Calculated properties

With PBEsol, we obtain for Fe13Ge3 in No. 221 a Drude plasma energy ħω_p in the majority-spin channel of 2.5 eV, a λ (majority spin) of 0.22, a λ_tr (majority spin) of 0.23, an ω_p for minority-spin electrons of 2.0 eV, a density of states at the Fermi energy in the minority spin channel of 0.67 per eV per atom and a minority-spin electron-phonon coupling constant λ of 0.61.
With r2SCAN, we obtain for A15 Mo3Ge in Pm-3n a ħω_p of 5.8 eV, an rms Fermi velocity √⟨v_F²⟩ of 0.64 ×10⁶ m/s, a logarithmic moment ω_ln of the Eliashberg function of 23 meV, an Allen–Dynes root-mean-square phonon frequency ω_2 of 24 meV, a λ⟨ω²⟩ of 270 meV² and a λ-weighted median phonon energy of 23 meV.
Calculations on monoclinic Pt3Si with r2SCAN yield a ħω_p of 2.3 eV, an rms Fermi velocity √⟨v_F²⟩ of 0.45 ×10⁶ m/s, a logarithmic moment ω_ln of the Eliashberg function of 11 meV, an Allen–Dynes root-mean-square phonon frequency ω_2 of 16 meV, a λ⟨ω²⟩ of 31 meV² and a λ-weighted median phonon energy of 11 meV.
With r2SCAN, we obtain for C15 SrPd2 a ħω_p of 2.9 eV, an rms Fermi velocity √⟨v_F²⟩ of 0.47 ×10⁶ m/s, a logarithmic moment ω_ln of the Eliashberg function of 11 meV, an Allen–Dynes root-mean-square phonon frequency ω_2 of 13 meV, a λ⟨ω²⟩ of 23 meV² and a λ-weighted median phonon energy of 13 meV.
With PBEsol + spin-orbit coupling, we obtain for alpha-TiAu a plasma energy ħω_p along a of 4.4 eV and a plasma energy along the c axis of 2.8 eV.
Calculations on BaRu4P12 in No. 204 with r2SCAN yield a ħω_p of 1.7 eV, an rms Fermi velocity √⟨v_F²⟩ of 0.31 ×10⁶ m/s, a density of states at the Fermi level for both spins of 0.19 per eV per atom, a λ_e-ph of 0.23, an electron–phonon transport coupling constant λ_tr of 0.25 and a phonon energy ħω where cumulative λ_tr(ω) reaches λ_tr/2 of 32 meV.
With r2SCAN, we obtain for ScZrNi2Al4 in No. 38 a ħω_p of 3.3 eV, an rms Fermi velocity √⟨v_F²⟩ of 0.51 ×10⁶ m/s, a logarithmic moment ω_ln of the Eliashberg function of 23 meV, an Allen–Dynes root-mean-square phonon frequency ω_2 of 26 meV, a λ⟨ω²⟩ of 120 meV² and a λ-weighted median phonon energy of 22 meV.
With r2SCAN, we obtain for LaSn2 in No. 65 a plasma energy ħω_p along a of 4.8 eV, a plasma energy ħω_p in the b direction of 3.4 eV and a plasma energy along the c axis of 4.2 eV.
Calculations on LiSmCu2P2 in No. 164 with r2SCAN yield a plasma energy ħω_p along a of 1.9 eV and a plasma energy along the c axis of 2.3 eV.
Calculations on Y2Cu2In in No. 127 with r2SCAN yield a ħω_p of 4.0 eV, an rms Fermi velocity √⟨v_F²⟩ of 0.39 ×10⁶ m/s, a density of states at the Fermi level for both spins of 0.85 per eV per atom, a λ_e-ph of 0.55, an electron–phonon transport coupling constant λ_tr of 0.60 and a phonon energy ħω where cumulative λ_tr(ω) reaches λ_tr/2 of 12 meV.
Calculations on Ti5Ge3N in No. 193 with r2SCAN yield a ħω_p of 2.5 eV, an rms Fermi velocity √⟨v_F²⟩ of 0.26 ×10⁶ m/s, a density of states at the Fermi level for both spins of 0.50 per eV per atom, a λ_e-ph of 0.37, an electron–phonon transport coupling constant λ_tr of 0.39 and a phonon energy ħω where cumulative λ_tr(ω) reaches λ_tr/2 of 22 meV.
With r2SCAN, we obtain for ordered W0.75Mo0.25 in No. 123 a plasma energy ħω_p along a of 7.5 eV and a plasma energy along the c axis of 7.5 eV.
With r2SCAN, we obtain for Sc3Ir2PdSn3 in No. 189 a plasma energy ħω_p along a of 1.4 eV and a plasma energy along the c axis of 3.5 eV.
Calculations on Ca2SnGe2 in P4/mbm with r2SCAN yield a ħω_p of 4.1 eV, an rms Fermi velocity √⟨v_F²⟩ of 0.65 ×10⁶ m/s, a density of states at the Fermi level for both spins of 0.38 per eV per atom, a λ_e-ph of 0.56, an electron–phonon transport coupling constant λ_tr of 0.58 and a phonon energy ħω where cumulative λ_tr(ω) reaches λ_tr/2 of 12 meV.
With r2SCAN, we obtain for Rh2Si in Pnma a ħω_p of 3.1 eV, an rms Fermi velocity √⟨v_F²⟩ of 0.25 ×10⁶ m/s, a density of states at the Fermi level for both spins of 0.78 per eV per atom, a λ_e-ph of 0.49, an electron–phonon transport coupling constant λ_tr of 0.49 and a phonon energy ħω where cumulative λ_tr(ω) reaches λ_tr/2 of 17 meV.
Calculations on CaLaCu4 in Immm with r2SCAN yield a ħω_p of 4.4 eV, an rms Fermi velocity √⟨v_F²⟩ of 0.49 ×10⁶ m/s, a density of states at the Fermi level for both spins of 0.62 per eV per atom, a λ_e-ph of 0.46, an electron–phonon transport coupling constant λ_tr of 0.45 and a phonon energy ħω where cumulative λ_tr(ω) reaches λ_tr/2 of 10 meV.
Calculations on MoIr3 in P63/mmc with PBEsol + spin-orbit coupling yield a plasma energy ħω_p along a of 5.0 eV and a plasma energy along the c axis of 5.2 eV.
With r2SCAN, we obtain for MgAlSi in No. 62 a ħω_p of 5.7 eV, an rms Fermi velocity √⟨v_F²⟩ of 0.93 ×10⁶ m/s, a density of states at the Fermi level for both spins of 0.25 per eV per atom, a λ_e-ph of 0.37, an electron–phonon transport coupling constant λ_tr of 0.37 and a phonon energy ħω where cumulative λ_tr(ω) reaches λ_tr/2 of 23 meV.
Calculations on TiPdPtAu in No. 119 with PBEsol + spin-orbit coupling yield a plasma energy ħω_p along a of 3.7 eV and a plasma energy along the c axis of 4.8 eV.
Calculations on rock-salt gadolinium monotelluride with PBEsol yield a ħω_p for each spin channel of 2.2 eV, a single-spin density of states at the Fermi energy of 0.51 per eV per atom, an electron-phonon coupling strength for carriers of either spin of 0.22 and a λ_tr (each spin) of 0.26.
Calculations on ThRhSn in No. 189 with PBEsol + spin-orbit coupling yield a ħω_p of 2.1 eV, an rms Fermi velocity √⟨v_F²⟩ of 0.39 ×10⁶ m/s, a density of states at the Fermi level for both spins of 0.23 per eV per atom, a λ_e-ph of 0.16, an electron–phonon transport coupling constant λ_tr of 0.17 and a phonon energy ħω where cumulative λ_tr(ω) reaches λ_tr/2 of 10 meV.
Calculations on Y4Sb3Te in No. 47 with PBEsol + spin-orbit coupling yield a ħω_p of 3.6 eV, an rms Fermi velocity √⟨v_F²⟩ of 0.73 ×10⁶ m/s, a density of states at the Fermi level for both spins of 0.26 per eV per atom, a λ_e-ph of 0.19, an electron–phonon transport coupling constant λ_tr of 0.23 and a phonon energy ħω where cumulative λ_tr(ω) reaches λ_tr/2 of 17 meV.
With r2SCAN, we obtain for Zr5SiSb3 in P63/mcm a plasma energy ħω_p along a of 2.3 eV and a plasma energy along the c axis of 3.1 eV.
Calculations on Ca2Pd2Ag in No. 71 with r2SCAN yield a ħω_p of 4.8 eV, an rms Fermi velocity √⟨v_F²⟩ of 0.80 ×10⁶ m/s, a density of states at the Fermi level for both spins of 0.30 per eV per atom, a λ_e-ph of 0.15, an electron–phonon transport coupling constant λ_tr of 0.14 and a phonon energy ħω where cumulative λ_tr(ω) reaches λ_tr/2 of 9.7 meV.